Calculated properties

formula & case & theory & remark & result \\
\hline
amorphous In-Ga oxide (In:Ga = 2:1) & Ga atom (neighbours O at 1.83, 1.83, 1.87 and 1.94 Å; nearest metal In at 3.20 Å), defect-free, quenched sample 7 & HSE06 ΔSCF on r2SCAN geometries & not checked against measurements; a learned potential made the glass & Ga 2p core-level binding energy shift relative to the Ga average in the defect-free film 0.06 eV \\
CH3OH adsorbed on Mo(110) precovered with 1.1 PhMe per nm² & surface cell area 1.75 nm² & rev-vdW-DF2 & - & shortest interfacial O–Mo bond, adsorbate O to surface Mo 2.30 Å; intra-adsorbate C–H bond length 1.10 Å; intra-adsorbate C–O bond length 1.45 Å; intra-adsorbate O–H bond length 0.99 Å \\